Computed values

* tetragonal vanadium ruthenium zinc silicide V2Ru4ZnSi (P4/nmm, #129), superlattice with 2/2 periodicity: AM05 density of states within about 0.4 eV of the Fermi level 0.341 states/eV per atom
* V2GaC (P63/mmc): SCAN+rVV10 density of states within about 0.4 eV of the Fermi level 0.565 states/eV per atom
* BaSrZr2As4 (P-3m1), 2 + 2 superlattice: HSE06 density of states within about 0.4 eV of the Fermi level 0.123 states/eV per atom
* hexagonal chromium carbide CrC (P6_3/mmc, #194): r2SCAN-L density of states within about 0.4 eV of the Fermi level 0.593 states/eV per atom
* MoSi2-type Ti2Zn: PBEsol+SOC density of states within about 0.4 eV of the Fermi level 0.904 states/eV per atom
* LuCuSi (P63/mmc): SOGGA density of states within about 0.4 eV of the Fermi level 0.397 states/eV per atom
* LaSc3P4 (Cmmm): r2SCAN density of states within about 0.4 eV of the Fermi level 0.113 states/eV per atom
* trigonal yttrium indium nitride YInN (P3m1, #156), superlattice with 4/4 periodicity: PBEsol density of states within about 0.4 eV of the Fermi level 0.501 states/eV per atom
* tetragonal intermetallic Ti4CdAu (P4/mmm, #123), superlattice with 1/1 periodicity: PBEsol density of states within about 0.4 eV of the Fermi level 0.829 states/eV per atom, shear modulus (Hill average) 46.49 GPa, Young's modulus (Hill average) 123.2 GPa, Poisson's ratio (Hill average) 0.325, longitudinal speed of sound in a polycrystal 4.710 km/s, transverse speed of sound in a polycrystal 2.396 km/s
* tetragonal cobalt titanium silicide Co2TiSi2 (I4/mmm, #139): BEEF-vdW density of states within about 0.4 eV of the Fermi level 0.670 states/eV per atom
* YNi4In (F-43m): SCAN density of states within about 0.4 eV of the Fermi level 0.746 states/eV per atom
* hexagonal ordered HfRuSi0.5Ge0.5 (P-6m2, #187), superlattice with 2/2 periodicity: PBEsol density of states within about 0.4 eV of the Fermi level 0.661 states/eV per atom
* orthorhombic C3 S1 Zr4 (Cmmm, #65): mBEEF density of states within about 0.4 eV of the Fermi level 0.271 states/eV per atom
* tetragonal intermetallic SrGa3Al (I4mm, #107): PBEsol density of states within about 0.4 eV of the Fermi level 0.245 states/eV per atom
* orthorhombic Mn1 Ni1 S1 Se1 (Pmm2, #25), superlattice with 1/1 periodicity: r2SCAN+rVV10 density of states within about 0.4 eV of the Fermi level 0.603 states/eV per atom
* trigonal intermetallic VMo2 (P-3m1, #164): r2SCAN+SOC density of states within about 0.4 eV of the Fermi level 0.593 states/eV per atom